DFT results

CdGeBr₄ [C2/m]
functional: rev-vdW-DF2
G_VRH: 9.16 GPa
Young's modulus E in the Hill approximation: 23.64 GPa
Hill-averaged Poisson ratio: 0.291

Ga2Al4Sb3As3 [Cm]
functional: N12
remark: doubtful: the gap is so narrow that the bands may be crossed or inverted
calculated Eg (direct): 0.115 eV

NbCu₃SeTe₃ [R3m]
functional: DFT-PBEsol
lattice constant a: 8.145 angstrom
length of lattice vector c: 10.19 angstrom
mass density: 6.341 g/cm3
nearest-neighbor distance averaged over all atoms: 2.487 angstrom

Sn₄LiPt₃Sr₂ [P4̄m2]
functional: DFT-r2SCAN
volume per atom: 23 Å^3/atom

Cu₂ScLaO₄ [P3̄m1]
functional: DFT-r2SCAN
volume per atom: 16 Å^3/atom

manganese aluminum [Pm3̄m], ε_[111] = -1.5%, uniaxial
functional: DFT-PBEsol
calculated band gap Eg: 0.0 eV

AgSbTe [Pnma]
functional: DFT (LDA)
density of states within about 0.4 eV of the Fermi energy: 0.157 states/eV per atom

ZnAgTe₂ [I4̄2d]
functional: PET-OMat-S (machine-learned potential)
ΔHf: -0.2 eV atom⁻¹